Simulation summary

r2SCAN predicts that Ge_Ga (site 1 of 2) in monoclinic In4Ga2PAs5 (Pm) (dopant: Ge, 12.5%) has a change in volume per atom of 0.735 %.
r2SCAN gives Pb_Al in rhombohedral KAg2AlF6 (R-3) (substituted fraction x = 1/4) (remark: doubtful) a change in volume per atom of 4.628 %.
HSE06 gives Te substituting for S (next to 2 As) in As2S5 (Fdd2) (10% Te) (remark: doubtful) a change in volume per atom of 3.507 %.
r2SCAN predicts that Pb_Li (4-fold site) in rhombohedral Li8IrO6 (R-3) (dopant: Pb, 6.25%) (remark: doubtful: the cells may differ in a second way, such as a distortion that only some of them made, so their differences needn't come from the stated change) has a change in volume per atom of 23.59 %.
r2SCAN gives Ni_V in tetragonal ZnV2O4 (I4_1/amd) (substituted fraction x = 1/8) (remark: not the ground state; doubtful: the cell's symmetry or starting geometry may have kept it from a lower structure) a change in volume per atom of -0.285 %.
r2SCAN predicts that Ge_Al (site 1 of 4) in trigonal Mg3LaAl8 (P3m1) (dopant: Ge, 12.5%) has a change in volume per atom of -0.009 %.
r2SCAN predicts that Mo_W in cubic WIrO6 (Fm-3m) (substituted fraction x = 1/4) (remark: doubtful: the cells may be in different spin or electronic states, so their differences needn't come from the stated change) has a change in volume per atom of -0.092 %.
r2SCAN predicts that Cd_In (site 2 of 4) in triclinic ordered InAs0.5Sb0.5 (P1) (substituted fraction x = 1/16) (remark: doubtful: the k-mesh, or the interpolation on it, may be too coarse) has a change in volume per atom of -0.557 %.
r2SCAN gives La_Sr in trigonal Na2SrO2 (P-3m1) (substituted fraction x = 1/6) (remark: doubtful) a change in volume per atom of 2.855 %.
r2SCAN predicts that F substituting for O in CuO (P42/mmc) (25% F) (remark: doubtful) has a change in volume per atom of 4.367 %.
PBEsol predicts that Cl_O in tetragonal FeVO4 (I-4m2) (substituted fraction x = 1/16) (remark: doubtful) has a change in volume per atom of 0.640 %.
r2SCAN gives Mg_Ca (next to 8 Au, 4 Bi and 2 Ca) in hexagonal Ca2Au3Bi (P6/mmm) (dopant: Mg, 25%) (remark: doubtful: the k-mesh, or the interpolation on it, may be too coarse) a change in volume per atom of -2.857 %.
r2SCAN gives Ca substituting for Mg in MgHf2Zr (P4mm) (1 in 9) (remark: doubtful: the reference from which the result counts may be unsound) a change in volume per atom of 1.771 %.
PBEsol predicts that Cd_Au (6-fold site) in monoclinic ScAuOSe (P2_1) (substituted fraction x = 1/8) has a change in volume per atom of -4.563 %.
r2SCAN predicts that Si_O (next to 2 Mo and 1 Zn) in hexagonal Zn2Mo3O8 (P6_3mc) (substituted fraction x = 1/16) (remark: doubtful: the reference from which the result counts may be unsound) has a change in volume per atom of -0.634 %.
HSE06 gives P_O (next to 2 Bi) in rhombohedral Bi6MoO12 (R-3) (substituted fraction x = 1/24) (remark: doubtful: the cells may differ in a second way, such as a distortion that only some of them made, so their differences needn't come from the stated change) a change in volume per atom of 7.306 %.
r2SCAN predicts that Li_Ag (site 3 of 5) in trigonal PdAg5Sn2 (P3m1) (dopant: Li, 5%) has a change in volume per atom of -0.176 %.
HSE06 predicts that Zr_Ti in orthorhombic BaTiO3 (dopant: Zr, 25%) (remark: doubtful) has a change in volume per atom of 3.439 %.
r2SCAN gives Ag_Mn in tetragonal MnGaGe (P4/nmm) (substituted fraction x = 1/8) (remark: doubtful) a change in volume per atom of 2.688 %.
r²SCAN+rVV10 predicts that Br_S in tetragonal Ni5GeS2 (I4/mmm) (substituted fraction x = 1/8) (remark: doubtful: the cells may be in different spin or electronic states, so their differences needn't come from the stated change) has a change in volume per atom of 2.731 %.
r²SCAN+rVV10 predicts that Bi substituting for Se (site 1 of 4) in W2CrSe4Te2 (P3m1) (1 in 16) (remark: doubtful) has a change in volume per atom of 3.796 %.
r2SCAN predicts that Cl_C (site 3 of 8) in 24R-SiC (dopant: Cl, 12.5%) has a change in volume per atom of 14.72 %.
r2SCAN predicts that Sb substituting for Sn (next to 3 Se and 3 Te) in Pb4Sn2SeTe5 (P3m1) (1 in 6) (remark: doubtful: the cell may not be fully relaxed) has a change in volume per atom of 0.325 %.
HSE06 gives Pt_Si in orthorhombic Si2CN4 (Aea2) (dopant: Pt, 12.5%) (remark: doubtful: two programs disagree under PBEsol) a change in volume per atom of -1.770 %.